Simulation summary

* orthorhombic Cd₃ZnTe₃S (Pmm2, #25), -1% uniaxial strain along [001]: r2SCAN mean atomic volume 30.6 Å³ per atom
* rhombohedral Mg₂Cd₃S₃Te₂ (R3m, #160), -1.6% uniaxial strain along [11-20]: PBEsol (remark: without LO-TO splitting) maximum zone-center phonon frequency (no LO-TO splitting) 362 cm⁻¹
* hexagonal niobium palladium silicide (NbPdSi) (P6₃/mmc, #194): HSE06 D(E) averaged from about 0.2 eV below to about 0.2 eV above E_F 0.313 states/eV per atom, Hill shear modulus 71.23 GPa, modulus of elasticity (Hill average) 191.8 GPa, c11 328.8 GPa, c12 188.8 GPa, c13 143.2 GPa
* orthorhombic hafnium tin oxide (HfSnO₄) (Cmmm, #65): LDA calculated band gap E_g 2.25 eV
* tetragonal CdTl₂SiSe₄ (I4̄2m, #121): SOGGA11 (remark: doubtful: it relaxed to a cell whose proportions differ from the given one's by over 8%; without LO-TO splitting) maximum zone-center phonon frequency (no LO-TO splitting) 405 cm⁻¹
* hexagonal Hf₄C₂AsTe (P6̄m2, #187): SevenNet-l3i5 (machine-learned potential) c44 66.16 GPa, VRH Poisson's ratio 0.329, v_L (polycrystal) 4.664 km/s, aggregate shear-wave velocity V_S 2.353 km/s, elastic Debye temperature θ_D 306.4 K
* BaSr3Al8 (P3m1), on the lattice of BaCa3Al8: r2SCAN 300 K lattice-scattering resistivity in the basal plane 24.14 μΩ cm, 300 K lattice-scattering resistivity along c 36.29 μΩ cm, electron-phonon coupling strength λ 0.413, electron mean free path λ (300 K) 7.043 nm
* monoclinic Ca₆SeTe₂S₃ (C2, #5): DD-RSH-CAM+SOC calculated band gap E_g 2.92 eV
* orthorhombic zirconium tin oxide (ZrSnO₄) (Cmmm, #65): HSE06 calculated band gap E_g 3.96 eV
* orthorhombic intermetallic V₅Au (Cmmm, #65): SevenNet-0 (machine-learned potential) bulk modulus 189 GPa
* tetragonal strontium silver lead sulfide (SrAg₂PbS₄) (I4̄2m, #121), -1.5% uniaxial strain along [100]: HSE06 (remark: doubtful: the cells may differ in a second way, such as a distortion that only some of them made, so their differences needn't come from the stated change) mean atomic volume 23.7 Å³ per atom
* orthorhombic Cu₆SnWSe₄S₄ (Imm2, #44): HSE06 mean atomic volume 21.6 Å³ per atom
* orthorhombic intermetallic Cd₂Ag₃ (Immm, #71): r2SCAN formation energy from the elements -0.06 eV per atom
* trigonal Pt₃TeSSe₄ (P3m1, #156), -1% biaxial strain in the (0001) plane: HSE06+D3(BJ) (remark: doubtful: it relaxed to a cell whose proportions differ from the given one's by over 8%) mean atomic volume 19.2 Å³ per atom
* orthorhombic yttrium lutetium cobalt germanide (YLuCo₄Ge₄) (Cmmm, #65): PBEsol D(E) averaged from about 0.4 eV below to about 0.4 eV above E_F 0.678 states/eV per atom, Hill shear modulus 77.42 GPa, modulus of elasticity (Hill average) 197.3 GPa, highest Gamma-point phonon wavenumber of the calculated cell 324.8 cm⁻¹, excess enthalpy over a mechanical mixture of I4/mmm YCo₂Ge₂ and I4/mmm LuCo₂Ge₂ 1.153 meV per atom, VRH Poisson's ratio 0.274
* monoclinic Na₂LiAg₂AuC₆ (C2, #5): PBEsol ε_s 5.9
* AlSn3Cu2 (Fmm2), -3.6% uniaxial strain along [010], other dimensions held: r2SCAN frequency of the lowest Γ-point optical mode (negative values denote imaginary frequencies) 77.98 cm⁻¹
* trigonal hafnium titanium tin carbide (HfTiSn₂C₄) (P3m1, #156): MS0 formation energy from the elements 0.34 eV per atom
* Be2Cd2ZnHgS6 (Cm): LAK (remark: doubtful: it includes the strain energy of another functional's geometry) formation energy from the elements -0.77 eV per atom
* orthorhombic calcium tantalum oxide (CaTaO₃) (Imma, #74): r2SCAN formation energy from the elements -3.06 eV per atom
* trigonal lanthanum yttrium oxide (P3m1, #156): r2SCAN mean atomic volume 15.0 Å³ per atom
* rhombohedral ordered Si₀.₅Sn₀.₅ (R3̄m, #166), -0.5% uniaxial strain along [0001]: LDA D(E) averaged from about 0.2 eV below to about 0.2 eV above E_F 0.224 states/eV per atom, mean carrier speed at the Fermi energy 4.550 10⁵ m/s
* tetragonal mercury telluride (P4₂/mnm, #136): r2SCAN a-axis length 8.039 Å, c-axis lattice parameter 4.648 Å, density ρ 7.257 g/cm3, ⟨d_NN⟩ 2.812 Å; vs experiment: HgTe (zincblende, F-43m): density 8.07 g/cm³
* monoclinic cesium aluminum selenide (CsAlSe₃) (Cc, #9), +0.8% biaxial strain in the (001) plane: BEEF-vdW calculated direct band gap 1.855 eV
* trigonal intermetallic AgCu₃Ga₂ (P3m1, #156), on the lattice of AgCu3Al2: r2SCAN D(E) averaged from about 0.2 eV below to about 0.2 eV above E_F 0.280 states/eV per atom, orientationally averaged unscreened plasma frequency 8.280 eV, in-plane Drude plasma frequency 8.453 eV, intraband plasma frequency ω_p (E ∥ c) 7.921 eV, product of resistivity and electron mean free path, averaged over directions 8.179 10⁻¹⁶ Ω m², resistivity–mean free path product in the basal plane 7.514 10⁻¹⁶ Ω m²
* tetragonal intermetallic ZrAgZn₂ (P4/mmm, #123): LAK (remark: doubtful) mean carrier speed at the Fermi energy 3.873 10⁵ m/s
* tetragonal lithium copper titanium sulfide (Li₂Cu₂TiS₄) (I4̄2m, #121): v2-sregTM orientationally averaged effective hole mass (harmonic average) 0.943 m₀
* monoclinic Ag₂ZnSiO₄ (Pc, #7), -0.5% uniaxial strain along [001]: PET-MAD-S 1.6 (machine-learned potential) frequency of the lowest Γ-point optical mode (negative values denote imaginary frequencies) 45.15 cm⁻¹
* trigonal strontium indium tin hydride (SrInSnH) (P3m1, #156): MACE-MPA-0 (machine-learned potential) formation energy from the elements -0.39 eV per atom
* GaAsO4 (I-4): PBEsol CBM effective mass 0.52 m₀
* titanium nitride: PBEsol+DMFT maximum long-time d-shell magnetic moment in the paramagnetic phase 0.076 μ_B, largest equal-time local magnetic moment of any d shell 1.427 μ_B, quasiparticle mass renormalisation 1.180
* Cu2ZnSiS2Te2 (C2), -0.75% biaxial strain in the (001) plane: PBEsol mean atomic volume 21.2 Å³ per atom